DFT results

* boron interfacial diffusion at the coincidence-lattice interface of Mo(110) against Si3N4(0001) in its β phase, 15:2 lattice match, 19.5° rotation, strains of 3.6% and 1.5% in Si3N4: RPBE (remark: the same calculation in r2SCAN missed its lab check; an idealized interface; some host atoms leave their sites in the lowest form) ΔE(B_i) relative to the most stable B state there 0.00 eV